Relaxed structures from a DFT study of these cases:
- an O vacancy with added N near the interface of amorphous HfO2 on monolayer MoS2
- an O vacancy near the interface of amorphous HfO2 on monolayer MoS2

They can include metastable forms and reference structures, such as a clean host or a free molecule. Learned potentials proposed many of the starting structures, and made any amorphous part.

A periodic cell (H8Hf46Mo16NO95S32, charge -1), relaxed in r2SCAN+rVV10:
198
Lattice="12.6898 0 0 0 10.9897 0 0 0 19.6023" pbc="T T T"
S 7.703 1.523 1.387
S 9.389 4.186 1.52
S 12.569 4.184 1.543
S 10.982 6.927 1.459
S 1.472 6.963 1.532
S 7.777 6.987 1.49
S 12.625 9.733 1.493
S 3.072 9.756 1.546
S 9.434 9.783 1.516
S 10.957 1.427 1.593
S 1.477 1.501 1.56
S 4.602 1.511 1.58
S 3.027 4.236 1.605
S 6.176 4.231 1.55
S 4.605 7.016 1.579
S 6.211 9.773 1.552
Mo 9.367 6.057 3.033
Mo 7.817 8.818 3.046
Mo 11.062 8.754 3.012
Mo 12.632 0.528 3.106
Mo 3.024 0.584 3.135
Mo 6.253 0.636 3.105
Mo 9.16 0.671 3.062
Mo 4.614 3.334 3.144
Mo 7.77 3.273 3.071
Mo 10.967 3.301 3.102
Mo 12.551 6.038 3.066
Mo 3.042 6.075 3.131
Mo 6.216 6.082 3.088
Mo 1.483 8.802 3.075
Mo 4.638 8.843 3.115
Mo 1.446 3.309 3.153
S 9.445 9.732 4.522
S 10.895 1.417 4.614
S 9.365 4.236 4.627
S 7.823 7.005 4.61
S 10.942 6.951 4.577
S 12.59 9.681 4.6
S 1.449 1.477 4.721
S 4.63 1.492 4.684
S 12.525 4.239 4.665
S 3.04 4.261 4.72
S 6.235 4.255 4.651
S 1.435 6.976 4.651
S 4.655 7.004 4.664
S 3.047 9.717 4.667
S 6.261 9.745 4.656
S 7.738 1.552 4.765
H 11.367 7.986 6.583
H 8.952 10.037 6.627
H 8.86 3.433 7.111
O 12.091 7.881 7.216
O 11.811 10.745 7.193
O 9.045 10.679 7.346
Hf 10.557 1.194 7.391
O 11.886 2.594 7.422
H 6.2 5.432 7.361
O 6.651 6.282 7.508
O 3.433 6.569 7.598
N 2.566 2.59 7.664
O 5.268 3.917 7.799
O 8.804 2.867 7.904
O 4.255 9.816 7.867
O 1.887 9.898 7.918
O 1.246 4.876 8.027
Hf 3.438 4.634 8.105
O 5.131 1.117 8.211
Hf 12.496 6.174 8.32
Hf 3.081 0.605 8.352
O 10.972 4.972 8.357
O 7.483 8.918 8.526
Hf 12.676 9.553 8.461
Hf 6.546 2.627 8.621
Hf 0.68 2.932 8.627
Hf 3.168 8.222 8.58
Hf 5.965 10.24 8.785
O 1.138 7.687 8.982
O 7.451 0.684 9.215
O 2.933 2.763 9.179
Hf 7.093 6.968 9.244
O 10.383 0.707 9.35
O 0.889 1.005 9.257
O 9.047 6.401 9.407
O 10.682 8.819 9.44
Hf 9.068 10.011 9.378
O 5.155 7.911 9.526
O 7.382 4.438 9.572
Hf 9.511 4.375 9.615
O 3.576 5.249 10.108
O 3.125 0.129 10.29
O 12.178 6.412 10.329
O 5.901 2.518 10.5
O 11.122 3.193 10.463
O 0.859 3.724 10.523
O 0.407 9.693 10.468
O 2.951 8.158 10.707
O 5.767 10.516 10.726
O 8.542 2.657 10.935
Hf 10.133 7.315 10.928
O 8.406 8.505 10.86
O 6.398 6.193 11.109
Hf 1.149 0.493 11.211
Hf 10.281 1.56 11.23
Hf 4.477 6.81 11.246
Hf 0.816 7.842 11.152
O 8.845 10.921 11.273
Hf 7.064 1.039 11.386
O 10.199 5.299 11.382
Hf 2.682 3.967 11.534
Hf 6.744 4.142 11.57
Hf 12.145 4.657 11.705
Hf 4.019 10.13 11.831
O 1.439 5.579 11.967
O 11.605 8.133 12.091
O 12.023 0.795 12.155
O 1.97 2.115 12.245
O 4.807 4.261 12.297
O 5.148 8.507 12.402
O 2.09 10.238 12.502
Hf 8.229 9.281 12.75
O 4.574 0.561 12.991
O 6.84 2.41 13.002
O 8.134 4.667 13.017
O 9.247 7.372 12.991
O 1.444 7.906 13.032
O 9.774 1.704 13.228
O 3.698 6.524 13.164
O 7.12 10.869 13.161
O 12.327 3.536 13.356
O 9.945 9.811 13.466
O 2.661 4.085 13.637
O 12.149 6.112 13.67
Hf 1.718 6.105 14.027
Hf 11.132 0.371 14.102
Hf 11.02 7.934 14.057
Hf 1.317 2.538 14.19
O 5.981 5.944 14.209
Hf 8.503 3.004 14.27
Hf 5.001 7.749 14.296
Hf 5.877 0.882 14.44
Hf 4.572 4.494 14.429
Hf 8.024 6.274 14.386
O 7.147 8.305 14.357
Hf 1.57 9.452 14.385
O 12.22 9.603 14.486
O 1.712 0.512 14.703
O 3.518 9.068 14.832
O 4.719 2.497 15.068
O 9.972 6.169 15.136
Hf 11.53 4.773 15.221
O 12.418 1.723 15.331
O 10.171 3.247 15.427
O 0.892 4.559 15.357
O 1.267 7.547 15.394
O 7.492 1.785 15.529
O 7.8 4.523 15.496
O 3.358 5.807 15.492
O 5.668 10.291 15.645
O 10.153 0.518 15.775
O 9.926 8.697 15.847
O 2.226 2.591 16.11
O 5.209 7.789 16.331
O 11.948 6.507 16.474
O 7.824 6.929 16.455
O 5.251 4.487 16.559
Hf 7.035 8.878 16.598
Hf 1.254 0.693 16.742
O 1.607 9.655 16.662
Hf 3.867 9.498 16.844
Hf 11.194 2.059 17.034
Hf 4.202 2.468 17.065
Hf 10.13 7.115 17.122
O 8.042 10.522 17.097
O 11.786 4.052 17.179
O 3.316 0.518 17.278
Hf 1.184 3.978 17.321
Hf 7.175 5.059 17.317
Hf 0.781 7.723 17.287
Hf 10.217 10.18 17.346
O 12.037 0.102 17.388
Hf 7.701 1.534 17.526
Hf 3.766 5.977 17.457
O 3.028 7.898 17.786
O 5.753 1.58 17.87
O 1.588 5.915 17.869
O 11.566 8.472 17.924
O 0.512 2.188 18.005
O 3.215 3.989 18.038
O 7.82 3.424 18.09
O 5.618 9.379 18.134
O 9.716 1.237 18.16
O 9.12 5.656 18.208
O 8.907 8.525 18.231
O 5.639 6.049 18.486
H 9.482 4.93 18.735
H 5.815 10.143 18.693
H 5.781 6.709 19.177
H 8.815 8.455 19.191

A periodic cell (H8Hf46Mo16NO95S32, charge +5), relaxed in r2SCAN+rVV10:
198
Lattice="12.6898 0 0 0 10.9897 0 0 0 19.6023" pbc="T T T"
S 1.343 1.429 1.531
S 4.492 1.436 1.537
S 7.651 1.432 1.49
S 10.859 1.431 1.505
S 6.066 4.174 1.517
S 9.259 4.158 1.5
S 12.455 4.16 1.509
S 1.35 6.915 1.519
S 7.655 6.918 1.492
S 10.858 6.906 1.472
S 2.935 9.676 1.523
S 6.077 9.677 1.542
S 9.269 9.685 1.494
S 12.464 9.675 1.476
S 2.916 4.174 1.571
S 4.481 6.93 1.555
Mo 9.25 0.518 3.026
Mo 7.667 3.262 3.044
Mo 9.251 6.004 3.024
Mo 12.437 6 3.045
Mo 10.873 8.749 3.011
Mo 7.676 8.751 3.046
Mo 2.913 0.51 3.086
Mo 6.084 0.516 3.078
Mo 12.436 0.501 3.057
Mo 1.326 3.251 3.096
Mo 4.503 3.26 3.099
Mo 10.848 3.26 3.054
Mo 2.915 6.007 3.105
Mo 6.086 6.008 3.069
Mo 1.336 8.749 3.055
Mo 4.504 8.757 3.094
S 1.313 1.411 4.638
S 4.5 1.423 4.641
S 7.682 1.438 4.603
S 10.817 1.413 4.584
S 6.107 4.18 4.623
S 9.256 4.184 4.595
S 12.417 4.181 4.617
S 1.315 6.923 4.62
S 4.519 6.922 4.642
S 7.688 6.925 4.593
S 10.831 6.916 4.557
S 2.911 9.661 4.628
S 6.113 9.67 4.636
S 9.288 9.656 4.551
S 12.439 9.656 4.572
S 2.916 4.172 4.669
H 11.276 7.969 6.723
H 8.669 9.935 6.772
H 8.821 3.493 7.139
O 12.118 7.84 7.176
O 11.548 10.604 7.19
O 11.541 2.497 7.278
H 6.166 5.477 7.268
O 6.799 6.199 7.413
O 8.579 10.674 7.392
Hf 10.285 1.07 7.454
O 3.3 6.537 7.519
O 5.108 3.959 7.842
O 5.239 1.172 7.913
O 8.694 2.87 7.875
O 1.93 9.925 7.853
O 1.162 4.76 7.979
O 4.434 9.718 7.953
N 1.595 1.902 8.113
Hf 3.326 4.715 8.232
Hf 3.276 0.491 8.256
Hf 12.598 6.252 8.396
Hf 0.025 9.55 8.394
O 11.194 4.847 8.52
Hf 6.263 10.411 8.486
O 2.782 2.545 8.636
Hf 6.512 2.748 8.644
Hf 3.276 8.163 8.62
O 7.506 8.796 8.661
Hf 12.625 3.212 8.753
O 1.202 7.726 8.992
Hf 7.097 6.815 9.243
O 7.431 0.883 9.296
O 0.768 1.315 9.254
O 10.324 0.634 9.372
O 10.742 8.759 9.446
O 9.133 6.362 9.46
O 5.088 7.446 9.456
Hf 9.115 9.871 9.517
O 7.361 4.51 9.58
Hf 9.513 4.365 9.727
O 3.521 5.192 10.138
O 3.08 0.19 10.171
O 11.201 3.083 10.37
O 12.262 6.472 10.395
O 0.457 9.809 10.369
O 5.733 10.424 10.421
O 5.842 2.587 10.505
O 0.94 3.789 10.541
O 3.041 8.211 10.722
O 8.618 2.809 10.957
Hf 10.218 7.268 11.027
O 8.542 8.493 10.961
O 6.503 6.214 11.223
Hf 0.854 7.975 11.193
Hf 1.168 0.571 11.258
Hf 10.201 1.538 11.28
Hf 4.564 6.727 11.348
O 8.769 10.948 11.285
Hf 6.832 0.969 11.393
O 10.303 5.234 11.431
Hf 6.777 4.156 11.631
Hf 2.715 3.986 11.664
Hf 4.069 10.1 11.663
Hf 12.266 4.699 11.81
O 12.033 0.809 12.139
O 1.514 5.607 12.058
O 11.67 8.221 12.118
O 2.02 2.14 12.295
O 4.817 4.433 12.302
O 5.191 8.524 12.358
O 2.165 10.31 12.459
O 4.872 0.623 12.631
Hf 8.319 9.318 12.826
O 6.862 2.448 12.984
O 8.171 4.703 13.055
O 9.357 7.381 13.059
O 1.488 7.964 13.052
O 7.178 10.88 13.194
O 9.807 1.726 13.254
O 3.739 6.595 13.306
O 12.386 3.519 13.399
O 10.033 9.859 13.511
O 2.727 4.107 13.725
O 12.184 6.115 13.665
Hf 11.197 0.427 14.147
Hf 1.778 6.153 14.099
Hf 11.112 7.977 14.117
Hf 1.387 2.568 14.278
Hf 8.538 3.036 14.274
O 6.019 6.02 14.288
Hf 5.084 7.865 14.317
Hf 5.891 0.925 14.407
Hf 8.076 6.3 14.427
O 7.228 8.349 14.396
Hf 1.637 9.509 14.405
Hf 4.619 4.573 14.525
O 12.292 9.672 14.531
O 1.801 0.558 14.744
O 3.572 9.135 14.856
O 4.727 2.51 15.079
Hf 11.563 4.786 15.248
O 10.011 6.171 15.196
O 12.486 1.74 15.405
O 0.923 4.579 15.4
O 1.323 7.61 15.417
O 7.487 1.794 15.484
O 10.205 3.252 15.458
O 7.831 4.533 15.532
O 3.349 5.773 15.61
O 5.712 10.331 15.606
O 10.2 0.56 15.824
O 10.001 8.726 15.882
O 2.272 2.62 16.194
O 5.254 7.853 16.366
O 12.003 6.57 16.453
O 7.864 6.96 16.495
O 5.289 4.486 16.631
Hf 7.084 8.926 16.596
O 1.654 9.689 16.702
Hf 1.297 0.72 16.805
Hf 3.896 9.52 16.879
Hf 11.234 2.092 17.08
Hf 4.248 2.48 17.107
Hf 10.172 7.12 17.138
O 8.098 10.558 17.13
O 11.81 4.095 17.223
Hf 7.21 5.088 17.341
Hf 0.823 7.756 17.315
O 3.359 0.547 17.351
Hf 1.217 4.016 17.37
Hf 10.266 10.198 17.369
O 12.073 0.133 17.47
Hf 7.754 1.575 17.466
Hf 3.789 5.987 17.535
O 5.824 1.564 17.914
O 3.077 7.924 17.855
O 1.608 5.946 17.955
O 11.612 8.471 17.999
O 0.54 2.23 18.08
O 3.259 3.998 18.129
O 5.667 9.528 18.14
O 9.738 1.28 18.221
O 7.83 3.447 18.158
O 8.941 8.542 18.247
O 9.167 5.678 18.271
H 5.838 10.438 18.44
O 5.694 6.139 18.539
H 9.558 4.858 18.597
H 5.868 7.013 18.911
H 8.797 8.334 19.175

A periodic cell (H8Hf46Mo16NO95S32, charge +5), relaxed in r2SCAN+rVV10:
198
Lattice="12.6898 0 0 0 10.9897 0 0 0 19.6023" pbc="T T T"
S 11.988 9.611 1.535
S 0.876 1.348 1.562
S 4.045 1.358 1.604
S 7.21 1.359 1.582
S 10.387 1.375 1.594
S 2.467 4.098 1.573
S 5.632 4.097 1.583
S 8.806 4.112 1.589
S 11.975 4.105 1.555
S 10.399 6.846 1.558
S 0.886 6.85 1.552
S 4.055 6.856 1.578
S 7.231 6.868 1.599
S 2.473 9.612 1.57
S 5.623 9.621 1.612
S 8.789 9.62 1.581
Mo 2.443 0.443 3.147
Mo 11.981 0.436 3.12
Mo 8.796 0.455 3.139
Mo 0.87 3.19 3.112
Mo 4.046 3.195 3.149
Mo 7.22 3.191 3.14
Mo 10.399 3.21 3.141
Mo 2.465 5.932 3.123
Mo 5.64 5.933 3.138
Mo 8.817 5.949 3.139
Mo 11.989 5.939 3.115
Mo 0.88 8.682 3.106
Mo 4.046 8.691 3.147
Mo 7.209 8.691 3.145
Mo 10.411 8.683 3.096
Mo 5.634 0.447 3.171
S 8.826 9.581 4.647
S 11.989 9.583 4.643
S 0.839 1.374 4.66
S 4.02 1.363 4.727
S 7.224 1.364 4.699
S 10.394 1.368 4.687
S 2.453 4.108 4.69
S 5.637 4.106 4.699
S 8.81 4.125 4.691
S 11.995 4.12 4.684
S 0.885 6.849 4.673
S 4.048 6.848 4.686
S 7.226 6.859 4.695
S 10.414 6.868 4.676
S 2.441 9.591 4.693
S 5.636 9.596 4.722
H 8.509 3.217 6.809
H 5.524 6.498 6.84
H 8.924 9.965 6.77
O 1.865 0.615 7.096
H 11.369 7.624 7.055
O 11.767 10.955 7.13
O 5.781 0.94 7.537
Hf 10.332 1.206 7.466
O 8.446 2.547 7.514
O 12.193 7.895 7.482
O 8.918 10.632 7.478
O 5.664 5.892 7.586
Hf 3.734 1.163 7.715
N 1.524 1.678 7.844
O 2.928 6.832 7.884
O 4.187 10.047 7.852
O 4.559 3.093 8.034
O 1.815 4.607 8.038
O 11.078 2.932 8.059
Hf 3.812 4.975 8.267
Hf 0.816 6.512 8.363
Hf 6.636 2.522 8.579
O 12.025 5.136 8.593
O 7.529 8.704 8.565
Hf 12.282 9.792 8.637
Hf 6.127 10.162 8.567
Hf 0.386 3.271 8.749
Hf 3.359 8.524 8.822
O 1.343 8.636 8.85
O 0.72 1.126 9.096
Hf 7.054 6.601 9.148
O 7.023 4.478 9.253
O 10.514 0.511 9.402
O 7.458 0.585 9.36
O 9.116 6.208 9.394
O 5.219 7.757 9.413
Hf 10.223 4.412 9.477
O 10.665 8.8 9.463
Hf 9.004 9.998 9.544
O 3.571 1.144 9.764
O 3.918 5.17 10.202
O 2.999 10.84 10.164
O 0.691 6.579 10.32
O 6.113 2.455 10.502
O 11.664 3.192 10.508
O 1.432 3.381 10.527
O 0.237 10.094 10.534
O 5.584 10.372 10.478
O 9.033 3.091 10.565
O 3.176 8.239 10.838
Hf 10.19 7.341 10.94
O 8.508 8.555 10.972
Hf 1.268 0.832 11.124
O 10.873 5.454 11.131
O 6.621 6.21 11.081
Hf 10.404 1.646 11.206
O 8.86 0.077 11.338
Hf 1.019 8.367 11.284
Hf 4.689 6.838 11.358
Hf 6.844 0.814 11.467
Hf 7.058 4.09 11.473
Hf 3.205 3.762 11.76
Hf 0.026 4.694 11.778
Hf 4.105 10.094 11.907
O 11.78 8.054 11.966
O 12.219 0.992 12.133
O 1.943 5.256 12.153
O 2.396 1.976 12.422
O 5.197 4.214 12.375
O 5.351 8.548 12.402
O 2.077 10.207 12.379
O 5.013 0.634 12.735
O 7.232 2.374 12.816
O 8.421 4.681 12.934
Hf 8.494 9.3 12.877
O 9.499 7.346 12.974
O 1.657 7.839 13.06
O 10.004 1.734 13.153
O 3.979 6.542 13.227
O 7.27 10.77 13.256
O 0 3.504 13.36
O 10.269 9.822 13.374
O 12.462 6.051 13.603
O 3.116 3.944 13.826
Hf 11.416 0.396 14.048
Hf 11.308 7.874 14.026
Hf 2.073 6.042 14.109
Hf 8.754 3.007 14.213
O 6.253 5.976 14.223
Hf 1.654 2.483 14.306
Hf 5.299 7.782 14.349
Hf 8.287 6.248 14.391
O 7.423 8.292 14.417
Hf 1.798 9.41 14.439
O 12.466 9.586 14.423
Hf 6.11 0.821 14.539
Hf 4.954 4.452 14.593
O 2.027 0.453 14.769
O 3.787 9.115 14.756
O 10.252 6.097 15.083
O 4.979 2.402 15.158
Hf 11.826 4.708 15.179
O 0.016 1.686 15.344
O 7.723 1.742 15.434
O 10.427 3.21 15.371
O 1.204 4.511 15.389
O 7.985 4.476 15.448
O 1.577 7.511 15.419
O 3.678 5.769 15.573
O 10.419 0.507 15.71
O 5.866 10.255 15.682
O 10.232 8.623 15.762
O 2.495 2.52 16.225
O 12.228 6.474 16.404
O 5.45 7.783 16.364
O 8.107 6.868 16.46
O 5.534 4.402 16.644
Hf 7.295 8.811 16.674
O 1.857 9.6 16.675
Hf 1.512 0.64 16.813
Hf 4.104 9.456 16.876
O 8.321 10.473 16.946
Hf 11.444 2.018 17.014
O 12.036 4.013 17.147
Hf 10.408 7.049 17.074
Hf 4.461 2.387 17.172
Hf 7.464 5.006 17.329
Hf 1.032 7.663 17.309
Hf 10.486 10.125 17.256
O 12.284 0.046 17.364
O 3.567 0.453 17.389
Hf 7.991 1.475 17.431
Hf 1.432 3.932 17.378
Hf 4.018 5.929 17.552
O 3.287 7.855 17.83
O 6.066 1.477 17.895
O 1.831 5.869 17.929
O 11.805 8.396 17.912
O 0.715 2.147 18.046
O 8.136 3.349 18.038
O 9.959 1.137 18.127
O 3.479 3.94 18.118
O 9.41 5.607 18.212
O 9.149 8.504 18.174
O 5.88 9.428 18.162
O 5.928 6.014 18.514
H 6.036 10.313 18.53
H 9.816 4.842 18.638
H 9.082 8.404 19.133
H 6.128 6.672 19.194

A periodic cell (H8Hf46Mo16NO95S32, charge +3), relaxed in HSE06+D3(BJ):
198
Lattice="12.6898 0 0 0 10.9897 0 0 0 19.6023" pbc="T T T"
S 7.658 1.402 1.539
S 9.278 4.133 1.548
S 7.667 6.895 1.537
S 10.869 6.88 1.523
S 9.274 9.652 1.544
S 12.474 9.657 1.528
S 1.347 1.405 1.579
S 4.498 1.411 1.581
S 10.873 1.406 1.562
S 2.921 4.144 1.611
S 6.075 4.141 1.566
S 12.462 4.133 1.563
S 1.357 6.887 1.56
S 4.488 6.907 1.595
S 2.942 9.654 1.562
S 6.085 9.655 1.577
Mo 10.881 8.723 3.047
Mo 2.921 0.484 3.115
Mo 6.092 0.489 3.111
Mo 9.257 0.489 3.063
Mo 12.452 0.475 3.102
Mo 1.336 3.227 3.134
Mo 4.511 3.233 3.131
Mo 7.681 3.234 3.079
Mo 10.859 3.239 3.1
Mo 2.924 5.98 3.13
Mo 6.098 5.981 3.096
Mo 9.262 5.979 3.06
Mo 12.45 5.974 3.081
Mo 1.351 8.724 3.083
Mo 4.515 8.735 3.117
Mo 7.681 8.723 3.078
S 7.688 1.412 4.62
S 10.82 1.384 4.604
S 6.117 4.154 4.636
S 9.262 4.162 4.617
S 12.431 4.163 4.641
S 1.33 6.899 4.635
S 4.528 6.899 4.647
S 7.696 6.9 4.609
S 10.841 6.893 4.579
S 2.921 9.634 4.642
S 6.117 9.643 4.649
S 9.291 9.624 4.571
S 12.457 9.623 4.591
S 1.331 1.386 4.66
S 4.503 1.395 4.656
S 2.927 4.151 4.684
H 11.408 7.884 6.572
H 8.69 9.954 6.735
H 8.802 3.476 7.098
H 6.181 5.483 7.24
O 12.145 7.816 7.189
O 11.584 10.614 7.225
O 11.54 2.495 7.308
Hf 10.303 1.059 7.402
O 6.801 6.198 7.429
O 8.598 10.652 7.398
O 3.3 6.523 7.541
O 5.246 1.167 7.918
O 8.689 2.886 7.859
O 5.119 3.948 7.853
O 1.943 9.912 7.874
O 1.18 4.735 7.977
O 4.444 9.714 7.961
Hf 3.286 0.483 8.239
N 1.604 1.886 8.17
Hf 3.338 4.696 8.214
Hf 12.634 6.234 8.383
Hf 0.033 9.519 8.383
O 11.219 4.853 8.523
Hf 6.274 10.412 8.46
Hf 6.527 2.748 8.631
Hf 3.286 8.156 8.616
O 2.787 2.524 8.657
O 7.502 8.797 8.678
Hf 12.634 3.208 8.755
O 1.219 7.71 9.001
Hf 7.102 6.812 9.238
O 10.299 0.644 9.345
O 7.428 0.877 9.284
O 0.81 1.353 9.292
O 10.751 8.764 9.447
O 9.136 6.36 9.456
O 5.091 7.436 9.46
Hf 9.126 9.877 9.499
O 7.377 4.505 9.581
Hf 9.528 4.365 9.71
O 3.523 5.174 10.129
O 3.088 0.176 10.16
O 11.208 3.087 10.362
O 12.277 6.476 10.38
O 0.472 9.798 10.359
O 5.741 10.419 10.403
O 5.87 2.586 10.497
O 0.94 3.818 10.544
O 3.053 8.199 10.714
O 8.644 2.821 10.939
Hf 10.233 7.273 11.005
O 8.568 8.498 10.957
O 6.506 6.204 11.21
Hf 0.87 7.966 11.189
Hf 1.188 0.552 11.256
Hf 10.209 1.537 11.25
Hf 4.571 6.711 11.342
O 8.771 10.948 11.268
Hf 6.832 0.956 11.377
O 10.319 5.242 11.412
Hf 6.791 4.148 11.621
Hf 4.085 10.092 11.64
Hf 2.711 3.989 11.653
Hf 12.274 4.715 11.812
O 12.041 0.807 12.104
O 1.523 5.618 12.059
O 11.689 8.204 12.103
O 2.028 2.14 12.275
O 4.827 4.433 12.286
O 5.188 8.512 12.345
O 2.191 10.299 12.451
O 4.898 0.611 12.609
Hf 8.338 9.316 12.815
O 6.883 2.439 12.963
O 8.179 4.7 13.046
O 9.371 7.384 13.046
O 1.508 7.959 13.046
O 9.824 1.731 13.224
O 7.19 10.872 13.174
O 3.757 6.582 13.305
O 12.41 3.522 13.377
O 10.051 9.857 13.482
O 2.735 4.106 13.708
O 12.196 6.111 13.668
Hf 11.213 0.433 14.115
Hf 1.785 6.153 14.097
Hf 11.12 7.985 14.095
Hf 1.394 2.569 14.262
Hf 8.557 3.036 14.259
O 6.035 6.026 14.269
Hf 5.104 7.87 14.306
Hf 5.914 0.922 14.39
Hf 8.095 6.302 14.425
O 7.243 8.341 14.376
Hf 1.643 9.501 14.4
Hf 4.624 4.59 14.513
O 12.306 9.681 14.474
O 1.801 0.549 14.719
O 3.57 9.105 14.848
O 4.743 2.507 15.05
O 10.037 6.189 15.187
Hf 11.576 4.79 15.262
O 12.496 1.738 15.369
O 10.222 3.259 15.424
O 0.935 4.567 15.387
O 1.266 7.605 15.402
O 7.505 1.793 15.462
O 7.85 4.542 15.511
O 3.35 5.777 15.598
O 5.716 10.307 15.553
O 10.224 0.553 15.782
O 10.058 8.713 15.853
O 2.281 2.606 16.165
O 5.258 7.852 16.35
O 12.012 6.501 16.522
O 7.878 6.968 16.482
O 5.297 4.492 16.587
Hf 7.072 8.922 16.6
O 1.663 9.677 16.676
Hf 1.314 0.712 16.78
Hf 3.896 9.5 16.866
Hf 11.253 2.068 17.059
Hf 4.261 2.467 17.078
Hf 10.196 7.13 17.146
O 8.111 10.546 17.06
O 11.831 4.051 17.205
O 3.369 0.536 17.309
Hf 7.235 5.079 17.332
Hf 0.828 7.733 17.318
Hf 10.284 10.199 17.334
O 12.089 0.125 17.426
Hf 1.231 3.993 17.359
Hf 7.77 1.559 17.45
Hf 3.793 5.967 17.532
O 3.07 7.906 17.821
O 5.834 1.553 17.862
O 1.633 5.922 17.938
O 0.564 2.203 18.043
O 11.636 8.473 17.966
O 7.852 3.429 18.1
O 3.271 3.978 18.084
O 5.661 9.558 18.105
O 9.751 1.25 18.168
O 9.171 5.674 18.24
O 8.979 8.567 18.231
H 5.809 10.463 18.413
O 5.697 6.059 18.517
H 9.546 4.905 18.675
H 5.872 6.735 19.175
H 8.878 8.489 19.182
